Experiment gives Na3PO4 (tetragonal, P-421c) a formation enthalpy of -1917 kJ/mol, or -2.484 eV/atom (298 K).
Q: What does r2SCAN give for Na3PO4 (Pmn21)?
A: The formation energy from the elements is -2.4 eV per atom.

Q: What does r2SCAN+rVV10 give for Ru4Fe2Y3 (P-1, No. 2)?
A: The formation energy from the elements is -0.2 eV per atom.

Task: estimate the r2SCAN+rVV10 result for Al4GaSb5 (R3m, No. 160).
Answer: formation energy from the elements -0.2 eV per atom

Task: estimate the r2SCAN result for Al3OsY10 (P63/mmc, No. 194).
Answer: formation energy from the elements -0.3 eV per atom

Q: What does r2SCAN give for NiPt2Ge (I4/mmm, No. 139)?
A: The formation energy from the elements is -0.2 eV per atom.

Q: What does r2SCAN+U give for NiCu15Lu16O48 (P-1, No. 2)?
A: The formation energy from the elements is -2.3 eV per atom.

Q: What does HSE06+D3 give for In2CuLiSe4 (I-4, No. 82)?
A: The formation energy from the elements is -0.8 eV per atom.

Task: estimate the r2SCAN result for Pd3Ba4 (I-43d, No. 220).
Answer: formation energy from the elements -0.5 eV per atom

Task: estimate the r2SCAN result for W5SrB18 (P3m1, No. 156).
Answer: formation energy from the elements 0.0 eV per atom

Q: What does r2SCAN give for InIrSm (P-62m, No. 189)?
A: The formation energy from the elements is -0.8 eV per atom.

Task: estimate the r2SCAN result for PdCuO2 (Pmna, No. 53).
Answer: formation energy from the elements -0.7 eV per atom

Task: estimate the rev-vdW-DF2 result for SiAs2Se4 (Cm, No. 8).
Answer: formation energy from the elements -0.1 eV per atom

Q: What does r2SCANh give for Ga35InN36 (P3m1, No. 156)?
A: The formation energy from the elements is -0.7 eV per atom.

Q: What does r2SCAN+rVV10 give for SnCdTl2S4 (I-42m, No. 121)?
A: The formation energy from the elements is -0.6 eV per atom.

Q: What does r2SCAN give for fresnoite (TiBa2Si2O8)?
A: The formation energy from the elements is -3.3 eV per atom.

Q: What does HSEsol give for Cs4Sc4TaP7S28 (P1)?
A: The formation energy from the elements is -1.0 eV per atom.

Q: What does r2SCAN give for Cs2Te2 (Pbam, No. 55)?
A: The formation energy from the elements is -1.1 eV per atom.

Task: estimate the r2SCAN result for CuSc (Pnma, No. 62).
Answer: formation energy from the elements -0.2 eV per atom

Task: estimate the r2SCAN+rVV10 result for TbAs3Se6 (P21/m, No. 11).
Answer: formation energy from the elements -0.6 eV per atom

Experiment gives MgTe (P63mc) a formation enthalpy of -209.3 kJ/mol (wurtzite, 298 K).
Task: estimate the r2SCAN+rVV10 result for wurtzite magnesium telluride.
Answer: formation energy from the elements -1.0 eV per atom

Q: What does r2SCAN+rVV10 give for NbGa15Se40 (P1, No. 1)?
A: The formation energy from the elements is -0.5 eV per atom.

Task: estimate the r2SCAN+rVV10 result for SiAs4Te8 (F-43m, No. 216).
Answer: formation energy from the elements 0.0 eV per atom

Q: What does r2SCAN give for MoTaO5 (C2/c, No. 15)?
A: The formation energy from the elements is -2.5 eV per atom.

Task: estimate the r2SCAN result for PmS2 (P21/c, No. 14).
Answer: formation energy from the elements -2.0 eV per atom